Task: estimate the PBEsol on r2SCAN+rVV10 geometries result for a free-standing (111) film of 5 cation layers cut from cubic P-43m ZrO2 (with 1 HF taken up on each face per 45 Å² cell) (remark: not checked against measurements; the film left that phase as it relaxed, and what it became depends on the search; the bare film was held to its symmetry).
Answer: [E(slab + n HF) − E(bare slab) − n E(HF)]/n -2.249 eV

Task: estimate the LDA on r2SCAN+rVV10 geometries result for a free-standing (001) film of 8 cation layers cut from polar orthorhombic (Pca21) Hf0.5Zr0.5O2 (polar axis c, Hf and Zr in alternate planes, with 1 × (F⁻ added on the positive face and O replaced by F on the negative face) per 26 Å² cell) (remark: not checked against measurements; rough, as the bare film leaves this phase).
Answer: energy change ΔE on adding charges to the faces of the bare film by uptake of HF and loss of H2O (per pair, negative when favoured) -2.775 eV

Task: estimate the PBEsol on r2SCAN+rVV10 geometries result for a free-standing HfO2 slab (parent phase: polar orthorhombic Pca21, orientation: (011), cation layers: 8) (polar axis c, with 1 × (O²⁻ added on the positive face and O²⁻ taken off on the negative face) per 37 Å² cell) (remark: not checked against measurements; includes the effect of the field from its faces' net charge; it may have no barrier to the lower form; rough, as the bare film leaves this phase; only metastable).
Answer: energy change relative to the bare film per pair of surface charges added (negative = favorable) 1.883 eV